Calculated properties

We ran DFT (r2SCAN) on Al3ZnLi2Ni3Sc3 (space group Imm2) and found that its average nearest-neighbor distance around Li (CN = 8) is 2.654 angstrom.
We ran DFT (r2SCAN) on the (3 1 1) face of CrIr3 intermetallic (space group Pm-3m) (4.6 Å slab) (remark: doubtful) and found that its average DOS within approximately ±0.2 eV of the Fermi level is 0.995 states/eV per atom, its spin polarization near the Fermi level is 24.89 % and its maximum site-projected spin moment is 3.204 Bohr magnetons.
When the (100) surface of V5Ru2Fe (space group I4/mmm) (4.1 Å film) is calculated with hybrid DFT (HSE06), the calculated VBM–CBM gap is 0.0 eV.
We ran DFT-PBEsol on a neutral vacant Mn site in a sheet of rhodium manganese telluride RhMn3Te8 (36-atom supercell) and found that its average DOS within approximately ±0.4 eV of the Fermi level is 0.514 states/eV per atom, its spin polarization near the Fermi level is -5.34 %, its net spin magnetic moment per cell is 19.99 Bohr magnetons and its maximum site-projected spin moment is 2.945 Bohr magnetons.
When Sc5C (space group R-3m) is calculated with DFT (LDA), the average DOS within approximately ±0.4 eV of the Fermi level is 1.369 states/eV per atom.
When a neutral vacant Pt site in RhPt2Zn intermetallic (space group Cmmm) (vs. pure elements, 32 atoms/cell) is calculated with hybrid DFT (HSE06) (remark: doubtful: it includes the strain energy of another functional's geometry), the energy of formation is 2.2 eV.
When a neutral N vacancy (site 1 of 3) in Hf4CrN5 (space group R-3m) (40-atom cell, from the pure elements) is calculated with PET-OMat-S (machine-learned potential), the energy of formation is 3.4 eV.
We ran MACE-MPA-0 (machine-learned potential) on Ta4Rh5In intermetallic (space group P4/mmm) (remark: without LO-TO splitting) and found that its top zone-centre optical mode is 170 cm-1.
We ran TM on a (10-10)-oriented film of Hf2Ni4ZnIn intermetallic (approximately 7 Å thick, with Pt on the outermost Ni sites) and found that its average DOS within approximately ±0.2 eV of the Fermi level is 0.748 states/eV per atom.
We ran SG4 on a Pb dopant on a Sb site in zirconium ruthenium antimonide ZrRuSb (space group F-43m) (site fraction 1/8) and found that its average DOS within approximately ±0.4 eV of the Fermi level is 1.095 states/eV per atom.
When the (0001) face of Ir2Rh intermetallic (space group P-3m1) (19.8 Å slab) is calculated with DFT (LDA), the average DOS within approximately ±0.2 eV of the Fermi level is 1.186 states/eV per atom.
We ran DFT (r2SCAN) on the (100) surface of Ir5Rh4 (space group I4/mmm) (4.0 Å film) and found that its surface energy is 2.7 J m-2.